Computed values

Formula & System & Theory & Remark & ¹⁷⁷Hf Fermi contact hyperfine interaction [MHz] & Dipolar ¹⁷⁷Hf hyperfine coupling constant T (A∥ = a_iso + 2T) [MHz] \\
\hline
monoclinic hafnia & N(O)-V(O) pair, charge 0, spin 1/2, on the O site with 4 Hf at a mean 2.20 Å and the O site with 3 Hf at a mean 2.08 Å, about C1 symmetry, nucleus: Hf with 6 O at 2.06 to 2.25 Å and 1 N at 2.19 Å, 6.16 Å from the atom with the most spin & r2SCAN on HSE06 geometries & hardly checked against measurements for such a metal; the orbital term is left out, and may be large; the isotropic part lacks core polarization & 19.6 & 0.89 \\